{"compound": "Fr₂TiTe₃", "space_group": "Cmcm", "method": "r2SCAN+rVV10", "nearest-neighbour bond length d(Ti–Te) [Å]": 2.58, "nearest-neighbour bond length d(Fr–Te) [Å]": 3.86}
{"compound": "Sc₆Sb₅As", "space_group": "C2/m", "method": "r²SCAN", "computed bandgap [eV]": 0.00}
{"compound": "La₃Zn₉Ga₂", "space_group": "Immm", "method": "r²SCAN", "mean Bader basin volume V_Bader of La [Å^3]": 22.4, "mean Bader basin volume V_Bader of Zn [Å^3]": 18.5, "mean Bader basin volume V_Bader of Ga [Å^3]": 20.5}
{"compound": "La₃Rh₄In₂", "space_group": "C2/m", "method": "r²SCAN", "nearest-neighbour bond length d(Rh–In) [Å]": 2.69, "nearest-neighbour bond length d(La–Rh) [Å]": 2.80}
{"compound": "Ba4HfRu3O12", "space_group": "R-3m", "method": "r²SCAN", "hole effective mass in the ab plane [m₀]": 9.3, "hole effective mass along the c axis [m₀]": 6.5}
{"compound": "Hf₄GaPN₂", "space_group": "P6̄m2", "method": "r²SCAN", "perceptual lightness L*": 77, "CIELAB a*": 1, "b* value": -1, "C* (CIELAB color)": 2}
{"compound": "Ba₃SrZn₂W₂O₁₂", "space_group": "R3m", "method": "HSE", "computed energy gap including spin-orbit interaction [eV]": 4.44}
{"compound": "Sr₂NiCu", "space_group": "P6₃/mmc", "method": "r2SCAN+rVV10", "rigidity modulus [GPa]": 11.6, "Young's modulus E [GPa]": 30.5, "Poisson's ratio": 0.32, "ρ [g/cm^3]": 4.21, "modulus of hydrostatic compression [GPa]": 26.1, "universal anisotropic index": 2.5}
{"compound": "Y₅GeBi₄", "space_group": "I4/m", "method": "r2SCAN+rVV10", "intraband plasma frequency [eV]": 2.97, "root-mean-square Fermi velocity [×10⁵ m/s]": 6.31, "resistivity–mean free path product (ρλ) [×10⁻¹⁶ Ω m²]": 37.0, "plasma frequency along the direction where it is lowest [eV]": 2.96, "maximum plasma frequency [eV]": 2.99, "best-axis ρλ [×10⁻¹⁶ Ω m²]": 36.6}
{"compound": "NiSiAsP2", "space_group": "Cm", "method": "r²SCAN", "ε″ (interband, 0.5 eV)": 14, "ε″ (interband, 0.75 eV)": 20, "ε″ (interband, 1 eV)": 21, "ε″ (interband, 1.25 eV)": 12, "ε″ (interband, 1.5 eV)": 8.2, "ε″ (interband, 2 eV)": 15}
{"compound": "LiCa₂IO₆", "space_group": "P2₁/c", "method": "HSE", "computed bandgap [eV]": 5.02}
{"compound": "Gd2Re3Si5", "space_group": "P4/mnc", "method": "r²SCAN", "mean Bader basin volume V_Bader of Gd [Å^3]": 16.4, "mean Bader basin volume V_Bader of Re [Å^3]": 19.5, "mean Bader basin volume V_Bader of Si [Å^3]": 15.1}
{"compound": "Ti₅CrSb₂", "space_group": "I4/mcm", "method": "r²SCAN", "mean Bader basin volume V_Bader of Ti [Å^3]": 12.7, "mean Bader basin volume V_Bader of Cr [Å^3]": 19.8, "mean Bader basin volume V_Bader of Sb [Å^3]": 29.2}
{"compound": "Hf₃TaRh₂", "space_group": "P4/mmm", "method": "r²SCAN", "bare intraband plasma frequency ħω_p [eV]": 4.81, "lowest unscreened intraband plasma energy over electric-field directions [eV]": 2.48, "lowest plasmon energy ħω_pl [eV]": 20.13, "−Re(ε)/Im(ε) at a wavelength of 633 nm": 0.57, "solar absorptance at zero transmittance [%]": 38, "light transmittance τv of a 10 nm layer [%]": 32}
{"compound": "Tl₅BrF₄", "space_group": "C2/m", "method": "r2SCAN+rVV10", "nearest-neighbour bond length d(Tl–F) [Å]": 2.46, "nearest-neighbour bond length d(Tl–Br) [Å]": 3.15}
{"compound": "Sr₂InSn", "space_group": "P4/mmm", "method": "r²SCAN", "ΔHf [eV/atom]": -0.60}
{"compound": "K₂LiMnP₂", "space_group": "Ibam", "method": "r2SCAN with spin–orbit coupling", "spin magnetization [T]": 0.33}
{"compound": "C₁₀H₁₈O₃", "space_group": "P1̄", "method": "r2SCAN+rVV10", "nearest-neighbour bond length d(H–O) [Å]": 0.98, "nearest-neighbour bond length d(C–H) [Å]": 1.09, "nearest-neighbour bond length d(C–O) [Å]": 1.23, "distance between nearest carbon atoms [Å]": 1.50}
{"compound": "YMg₂Rh", "space_group": "Cmcm", "method": "r²SCAN", "zz component of the Y electric-field-gradient tensor in its principal axis system [×10²¹ V/m²]": 7.39, "electric field gradient asymmetry η at the yttrium nucleus": 0.61, "zz component of the Mg electric-field-gradient tensor in its principal axis system [×10²¹ V/m²]": -1.19, "electric field gradient asymmetry η at the magnesium nucleus": 0.89, "Mg quadrupolar coupling magnitude [MHz]": 5.72, "highest ν_NQR(Mg) [MHz]": 1.54}
{"compound": "Ca2IrN2", "space_group": "I4/mmm", "method": "r²SCAN", "intraband plasma frequency [eV]": 1.95, "root-mean-square Fermi velocity [×10⁵ m/s]": 2.48, "resistivity–mean free path product (ρλ) [×10⁻¹⁶ Ω m²]": 33.1, "plasma frequency along the direction where it is lowest [eV]": 1.76, "maximum plasma frequency [eV]": 2.28, "best-axis ρλ [×10⁻¹⁶ Ω m²]": 27.8}
{"compound": "Mg4HfPd15", "space_group": "P4/mmm", "method": "r²SCAN", "abs. cross section per particle volume (small sphere in water, 400–700 nm) [μm²/μm³]": 15, "abs. cross section per particle volume (small sphere in water, 700–1350 nm) [μm²/μm³]": 6.8}
{"compound": "Hf₈Rh₃Ag", "space_group": "P4/mmm", "method": "r²SCAN", "per-atom electron population of the occupied Hf(5d) states": 3.0, "mean energy of the filled hafnium 5d states measured from the Fermi level [eV]": -1.89, "per-atom electron population of the occupied Rh(4d) states": 8.3, "mean energy of the filled rhodium 4d states measured from the Fermi level [eV]": -3.17, "per-atom electron population of the occupied Ag(4d) states": 9.7, "mean energy of the filled silver 4d states measured from the Fermi level [eV]": -5.38}
{"compound": "MgAs₂O₆", "space_group": "P6₃/mcm", "method": "r²SCAN", "average QTAIM charge of Mg [e]": 1.80, "average QTAIM charge of As [e]": 2.91, "average QTAIM charge of O [e]": -1.27}
{"compound": "CsPdS", "space_group": "C2/m", "method": "r2SCAN+rVV10", "abs. cross section per particle volume (small sphere in water, 400–700 nm) [μm²/μm³]": 12, "abs. cross section per particle volume (small sphere in water, 700–1350 nm) [μm²/μm³]": 7.7}
{"compound": "LaIn₂Pb", "space_group": "P4/mmm", "method": "r²SCAN", "ρ × λ (worst axis) [×10⁻¹⁶ Ω m²]": 12.7}
{"compound": "Sr₂RhPd₃Sb₄", "space_group": "P4̄m2", "system": "121Sb Mössbauer spectrum", "method": "r²SCAN", "mean IS (vs. InSb) [mm/s]": 0.43}
{"compound": "Rb4Ce3NpS8", "space_group": "R-3m", "method": "r2SCAN+rVV10 shifted to the HSE06 gap", "computed E_onset − Eg [eV]": 0.14, "energy at which direct absorption first reaches 10 per micrometre [eV]": 2.84, "direct absorption coefficient at 589 nm [per μm]": 0.75, "ideal PCE at 0.5 μm absorber thickness (direct transitions only) [%]": 18.3}
{"compound": "Y6CSe3S2", "space_group": "C2/m", "method": "r²SCAN", "intraband plasma frequency [eV]": 3.74, "root-mean-square Fermi velocity [×10⁵ m/s]": 5.94, "resistivity–mean free path product (ρλ) [×10⁻¹⁶ Ω m²]": 21.5, "plasma frequency along the direction where it is lowest [eV]": 3.04, "maximum plasma frequency [eV]": 4.06, "best-axis ρλ [×10⁻¹⁶ Ω m²]": 18.2}
{"compound": "TiTa₂Rh₅", "space_group": "Pbam", "method": "r²SCAN", "zz component of the Ti electric-field-gradient tensor in its principal axis system [×10²¹ V/m²]": 2.56, "electric field gradient asymmetry η at the titanium nucleus": 0.58, "Ti quadrupolar coupling magnitude [MHz]": 15.3, "highest ν_NQR(Ti) [MHz]": 3.16, "zz component of the Ta electric-field-gradient tensor in its principal axis system [×10²¹ V/m²]": -3.28, "electric field gradient asymmetry η at the tantalum nucleus": 0.14}
{"compound": "Cr₅MnRh₆", "space_group": "Cmmm", "method": "r²SCAN", "per-atom electron population of the occupied Cr(3d) states": 4.9, "mean energy of the filled chromium 3d states measured from the Fermi level [eV]": -1.99, "per-atom electron population of the occupied Mn(3d) states": 5.5, "mean energy of the filled manganese 3d states measured from the Fermi level [eV]": -2.92, "per-atom electron population of the occupied Rh(4d) states": 8.3, "mean energy of the filled rhodium 4d states measured from the Fermi level [eV]": -2.81}
{"compound": "Sm₂O₂Se", "space_group": "P3̄m1", "method": "r²SCAN", "me* (DOS) [m₀]": 0.98, "NC (300 K) [cm⁻³]": 2.5e+19, "energy offset of the second conduction band from the first [eV]": 2.06, "effective hole mass [m₀]": 0.83, "effective hole mass for density of states calculations [m₀]": 1.9, "effective density of states for holes at T = 300 K [cm⁻³]": 6.8e+19}
{"compound": "C₉H₈Br₂O₃", "space_group": "P2₁", "method": "r2SCAN+rVV10 shifted to the HSE06 gap", "energy at which direct absorption first reaches 1 per micrometre [eV]": 3.43, "computed E_onset − Eg [eV]": 0.19, "energy at which direct absorption first reaches 10 per micrometre [eV]": 3.75, "direct absorption coefficient at 589 nm [per μm]": 0.00, "ideal PCE at 0.5 μm absorber thickness (direct transitions only) [%]": 1.5}